Computed values

crystal	space group	case	functional	energy of substitution [eV]
CaCo2In9	No. 191	Fe atom occupying a Co lattice site, 1 in 6	PET-OMat-S (machine-learned potential)	0.4